Calculated properties

In0.25Ga0.75As0.25P0.75–In0.1875Al0.8125As0.125P0.875 heterointerface (substrate: GaP(001)) by HSE06 + spin-orbit coupling => conduction band discontinuity ΔEc (positive if higher in In0.1875Al0.8125As0.125P0.875) -0.445 eV, valence band discontinuity ΔEv (positive if higher in In0.25Ga0.75As0.25P0.75) 0.581 eV, theoretical Eg(In0.25Ga0.75As0.25P0.75) 1.81 eV, theoretical Eg(In0.1875Al0.8125As0.125P0.875) 1.94 eV
GaAs/In0.1875Al0.0625Ga0.75As0.625P0.375 on GaAs(001) by HSE06 + spin-orbit coupling => conduction band discontinuity ΔEc (positive if higher in In0.1875Al0.0625Ga0.75As0.625P0.375) 0.0763 eV, valence band discontinuity ΔEv (positive if higher in GaAs) 0.179 eV, theoretical Eg(GaAs) 1.30 eV, theoretical Eg(In0.1875Al0.0625Ga0.75As0.625P0.375) 1.56 eV
Hg0.25Cd0.6875Mg0.0625Te–InSb heterointerface (substrate: InSb(110)) by HSE06 + spin-orbit coupling (remark: this method failed a lab check: barrier for electrons) => conduction band discontinuity ΔEc (positive if higher in InSb) -0.261 eV
In0.25Al0.375Ga0.375As–In0.3125Ga0.6875As heterointerface (substrate: In0.375Al0.625As(001)) by HSE06 + spin-orbit coupling => conduction band discontinuity ΔEc (positive if higher in In0.3125Ga0.6875As) -0.423 eV, valence band discontinuity ΔEv (positive if higher in In0.25Al0.375Ga0.375As) -0.185 eV, theoretical Eg(In0.25Al0.375Ga0.375As) 1.33 eV, theoretical Eg(In0.3125Ga0.6875As) 0.719 eV
Si/Si0.90625Sn0.09375 on Si(001) by HSE06 + spin-orbit coupling => conduction band discontinuity ΔEc (positive if higher in Si0.90625Sn0.09375) -0.0290 eV, valence band discontinuity ΔEv (positive if higher in Si) -0.401 eV, theoretical Eg(Si) 1.12 eV, theoretical Eg(Si0.90625Sn0.09375) 0.693 eV
GaAs/GaAs0.625P0.125Sb0.25 on GaAs(001) by HSE06 + spin-orbit coupling => conduction band discontinuity ΔEc (positive if higher in GaAs0.625P0.125Sb0.25) 0.0919 eV, valence band discontinuity ΔEv (positive if higher in GaAs) -0.329 eV, theoretical Eg(GaAs) 1.30 eV, theoretical Eg(GaAs0.625P0.125Sb0.25) 1.07 eV
GaSb–In0.125Ga0.875As0.3125Sb0.6875 heterointerface (substrate: In0.125Ga0.875As0.3125Sb0.6875(001)) by HSE06 + spin-orbit coupling => conduction band discontinuity ΔEc (positive if higher in In0.125Ga0.875As0.3125Sb0.6875) -0.381 eV, valence band discontinuity ΔEv (positive if higher in GaSb) 0.169 eV, theoretical Eg(GaSb) 0.666 eV, theoretical Eg(In0.125Ga0.875As0.3125Sb0.6875) 0.453 eV
InP/InAs0.375P0.625 on InP(110) by HSE06 + spin-orbit coupling => conduction band discontinuity ΔEc (positive if higher in InAs0.375P0.625) -0.134 eV, valence band discontinuity ΔEv (positive if higher in InP) -0.273 eV, theoretical Eg(InP) 1.38 eV, theoretical Eg(InAs0.375P0.625) 0.977 eV
In0.125Ga0.875As–In0.125Al0.375Ga0.5As0.75Sb0.25 heterointerface (substrate: GaAs(001)) by HSE06 + spin-orbit coupling => conduction band discontinuity ΔEc (positive if higher in In0.125Al0.375Ga0.5As0.75Sb0.25) 0.465 eV, valence band discontinuity ΔEv (positive if higher in In0.125Ga0.875As) -0.191 eV, theoretical Eg(In0.125Ga0.875As) 1.09 eV, theoretical Eg(In0.125Al0.375Ga0.5As0.75Sb0.25) 1.36 eV
In0.25Ga0.75P–Al0.875Ga0.125As heterointerface (substrate: GaAs(001)) by HSE06 + spin-orbit coupling => conduction band discontinuity ΔEc (positive if higher in Al0.875Ga0.125As) -0.0641 eV, valence band discontinuity ΔEv (positive if higher in In0.25Ga0.75P) 0.110 eV, theoretical Eg(In0.25Ga0.75P) 1.92 eV, theoretical Eg(Al0.875Ga0.125As) 1.96 eV
GaP–GaAs0.125P0.875 heterointerface (substrate: GaP(110)) by HSE06 + spin-orbit coupling => conduction band discontinuity ΔEc (positive if higher in GaAs0.125P0.875) -0.0123 eV, valence band discontinuity ΔEv (positive if higher in GaP) -0.120 eV, theoretical Eg(GaP) 2.22 eV, theoretical Eg(GaAs0.125P0.875) 2.09 eV
Al0.0625Ga0.9375Sb/Al0.4375Ga0.5625Sb on InAs(001) by HSE06 + spin-orbit coupling => conduction band discontinuity ΔEc (positive if higher in Al0.4375Ga0.5625Sb) 0.298 eV, valence band discontinuity ΔEv (positive if higher in Al0.0625Ga0.9375Sb) 0.164 eV, theoretical Eg(Al0.0625Ga0.9375Sb) 0.652 eV, theoretical Eg(Al0.4375Ga0.5625Sb) 1.11 eV
K0.5Ag0.5NbO3–BiScO3 heterointerface (substrate: BiScO3(001)) by a dielectric-dependent hybrid + spin-orbit coupling (remark: this method failed a lab check: barrier for electrons) => conduction band discontinuity ΔEc (positive if higher in BiScO3) 1.01 eV
Hg0.125Zn0.4375Cd0.4375S0.4375Te0.5625–ZnTe heterointerface (substrate: ZnTe(001)) by HSE06 + spin-orbit coupling => conduction band discontinuity ΔEc (positive if higher in ZnTe) 0.932 eV, valence band discontinuity ΔEv (positive if higher in Hg0.125Zn0.4375Cd0.4375S0.4375Te0.5625) -0.182 eV, theoretical Eg(Hg0.125Zn0.4375Cd0.4375S0.4375Te0.5625) 1.24 eV, theoretical Eg(ZnTe) 1.99 eV
Zn0.25Cd0.75Se–Cd0.5625Mg0.4375S0.6875Se0.3125 heterointerface (substrate: InP(001)) by HSE06 + spin-orbit coupling => conduction band discontinuity ΔEc (positive if higher in Cd0.5625Mg0.4375S0.6875Se0.3125) 0.422 eV, valence band discontinuity ΔEv (positive if higher in Zn0.25Cd0.75Se) 0.716 eV, theoretical Eg(Zn0.25Cd0.75Se) 1.51 eV, theoretical Eg(Cd0.5625Mg0.4375S0.6875Se0.3125) 2.64 eV
Ge–Si0.59375Ge0.34375Sn0.0625 heterointerface (substrate: Ge(001)) by HSE06 + spin-orbit coupling => conduction band discontinuity ΔEc (positive if higher in Si0.59375Ge0.34375Sn0.0625) -0.342 eV, valence band discontinuity ΔEv (positive if higher in Ge) 0.340 eV, theoretical Eg(Ge) 0.716 eV, theoretical Eg(Si0.59375Ge0.34375Sn0.0625) 0.714 eV
β-Al0.25Ga1.75O3–β-Al1.25Ga0.75O3 heterointerface (substrate: β-AlGaO3(−201)) by a dielectric-dependent hybrid + spin-orbit coupling => conduction band discontinuity ΔEc (positive if higher in β-Al1.25Ga0.75O3) 0.904 eV, theoretical Eg(β-Al0.25Ga1.75O3) 5.46 eV, theoretical Eg(β-Al1.25Ga0.75O3) 6.65 eV
Al0.4375Ga0.5625As0.8125P0.1875/GaAs0.9375P0.0625 on GaAs(110) by HSE06 + spin-orbit coupling => conduction band discontinuity ΔEc (positive if higher in GaAs0.9375P0.0625) -0.297 eV, valence band discontinuity ΔEv (positive if higher in Al0.4375Ga0.5625As0.8125P0.1875) -0.303 eV, theoretical Eg(Al0.4375Ga0.5625As0.8125P0.1875) 1.95 eV, theoretical Eg(GaAs0.9375P0.0625) 1.35 eV
Zn0.1875Cd0.8125S/GaAs on GaAs(110) by HSE06 + spin-orbit coupling (remark: this method failed a lab check: barrier for electrons) => conduction band discontinuity ΔEc (positive if higher in GaAs) 0.476 eV
Ba0.5Sr0.5Zr0.5Sn0.5O3–Sr0.5Pb0.5SnO3 heterointerface (substrate: Ba0.5Sr0.5Zr0.5Sn0.5O3(001)) by a dielectric-dependent hybrid + spin-orbit coupling (remark: this method failed a lab check: barrier for electrons) => conduction band discontinuity ΔEc (positive if higher in Sr0.5Pb0.5SnO3) -2.50 eV
GaSb–In0.3125Ga0.6875Sb heterointerface (substrate: GaSb(001)) by HSE06 + spin-orbit coupling => conduction band discontinuity ΔEc (positive if higher in In0.3125Ga0.6875Sb) -0.116 eV, valence band discontinuity ΔEv (positive if higher in GaSb) -0.122 eV, theoretical Eg(GaSb) 0.589 eV, theoretical Eg(In0.3125Ga0.6875Sb) 0.351 eV
Cd0.125Zn0.875O–ZnO heterointerface (substrate: ZnO(10−10)) by HSE06 + spin-orbit coupling => conduction band discontinuity ΔEc (positive if higher in ZnO) 0.269 eV, theoretical Eg(Cd0.125Zn0.875O) 2.15 eV, theoretical Eg(ZnO) 2.47 eV
LaScO3–SrTiO3 heterointerface (substrate: GdScO3(001)) by a dielectric-dependent hybrid + spin-orbit coupling (remark: this method failed a lab check: barrier for electrons) => conduction band discontinuity ΔEc (positive if higher in SrTiO3) -2.54 eV
AlAs–AlAs0.625Sb0.375 heterointerface (substrate: AlAs0.9375Sb0.0625(001)) by HSE06 + spin-orbit coupling => conduction band discontinuity ΔEc (positive if higher in AlAs0.625Sb0.375) 0.0324 eV, valence band discontinuity ΔEv (positive if higher in AlAs) -0.661 eV, theoretical Eg(AlAs) 1.95 eV, theoretical Eg(AlAs0.625Sb0.375) 1.32 eV